C4H10Cl2N6O4Zn (P2_1/c) / r2SCAN+rVV10 / effective mass of holes at 6° to the bc-plane normal 2.7 m_0 / hole effective mass at 6 degrees from the crystallographic c direction 3.7 m_0 / hole effective mass along the b axis 10 m_0
6H-SiC (P6_3mc) / DFT (r2SCAN) / hole effective mass in the ab plane 1.2 m_0 / mh* (∥ c) 1.3 m_0 [experimental value: hole mass 0.66 m_e (6H, in the basal plane), hole mass 1.85 m_e (6H, along c, 298 K)]
Fr4VS4 (P4_2/nmc) / r2SCAN+rVV10 / hole effective mass in the ab plane 6.1 m_0 / mh* (∥ c) 2.3 m_0
AgTi4(PO4)6 (P-1) / DFT (r2SCAN) / hole mass mh at 4 degrees from [1−1−1] 2.0 m_0 / hole mass mh at 6 degrees from [11−1] 3.8 m_0 / hole mass mh at 20 degrees from [101] 35 m_0
KNaTe (Pnma) / r2SCAN+rVV10 / mh* (∥ a) 0.83 m_0 / mh* (∥ c) 2.2 m_0 / hole effective mass along the b axis 3.2 m_0
YBiMoO6 (P-31c) / DFT (r2SCAN) / hole effective mass in the ab plane 0.50 m_0 / mh* (∥ c) 0.72 m_0
Ba2Ca(BO3)2 (R-3m) / DFT (r2SCAN) / hole effective mass in the ab plane 1.3 m_0 / mh* (∥ c) 7.4 m_0
Cs2RbAg3Sb2 (R-3m) / r2SCAN+rVV10 / hole effective mass in the ab plane 1.0 m_0 / mh* (∥ c) 0.87 m_0
PbGa2Sb2O7 (R32) / DFT (r2SCAN) / hole effective mass in the ab plane 1.2 m_0 / mh* (∥ c) 0.68 m_0
Ba2ThMg2Bi4 (C2/m) / r2SCAN+rVV10 / mh* (∥ c) 0.15 m_0 / hole effective mass along the b axis 0.49 m_0 / mh* normal to the bc plane 2.1 m_0
Rb2Li4Gd4S9 (C2/m) / DFT (r2SCAN) / hole effective mass at 13 degrees from the crystallographic a direction 1.0 m_0 / hole effective mass along the b axis 1.9 m_0 / valence-band hole effective mass at an angle of 13° to the reciprocal axis c* 2.7 m_0
BaAcCrO4 (I4mm) / r2SCAN+U / hole effective mass in the ab plane 3.9 m_0 / mh* (∥ c) 23 m_0
Cs2AgPdO4 (Amm2) / DFT (r2SCAN) / mh* (∥ a) 1.7 m_0 / hole effective mass along the b axis 18 m_0 / mh* (∥ c) 20 m_0
Ba2SiSe4 (Pnma) / r2SCAN+rVV10 / hole effective mass along the b axis 0.75 m_0 / mh* (∥ c) 1.1 m_0 / mh* (∥ a) 1.9 m_0
CsLiSnAs2 (C2/m) / r2SCAN+rVV10 / hole effective mass along the b axis 0.34 m_0 / mh* (∥ a) 5.0 m_0 / mh* (⊥ ab plane) 34 m_0
SrCa2BiP (P4/mmm) / r2SCAN+rVV10 / hole effective mass in the ab plane 0.29 m_0 / mh* (∥ c) 0.31 m_0
VMoSe4 (P-6m2) / r2SCAN+rVV10 / hole effective mass in the ab plane 1.1 m_0 / mh* (∥ c) 1.9 m_0
Rb2UI2Br4 (C2/m) / r2SCAN+U / effective mass of holes at 18° to the bc-plane normal 5.3 m_0 / hole effective mass along the b axis 7.8 m_0 / hole effective mass at 18 degrees from the crystallographic c direction 9.2 m_0
C16H20O2 (P-1) / r2SCAN+rVV10 / effective mass of holes at 6° to the bc-plane normal 2.1 m_0 / hole mass mh at 8° off the b-axis 6.8 m_0 / valence-band hole effective mass at an angle of 6° to the reciprocal axis c* 25 m_0
MgSc2F8 (C2/m) / DFT (r2SCAN) / hole mass mh at 12 degrees from [10−1] 2.9 m_0 / hole effective mass along the b axis 3.6 m_0 / hole mass mh at 20 degrees from [101] 7.1 m_0
Tl3Bi3US8 (R-3m) / r2SCAN+rVV10 / hole effective mass in the ab plane 31 m_0
RbK3Tl4Cl8 (R-3m) / r2SCAN+rVV10 / hole effective mass in the ab plane 3.7 m_0 / mh* (∥ c) 2.1 m_0
MnOs2O8 (P-1) / r2SCAN+rVV10 / hole mass mh at 22 degrees from [10−1] 0.39 m_0 / hole mass mh at 23 degrees from [1−11] 0.81 m_0 / hole mass mh at 12 degrees from [110] 5.8 m_0
BiVO3F (P2_1/c) / r2SCAN+U / mh* (∥ c) 7.4 m_0 / hole effective mass along the b axis 29 m_0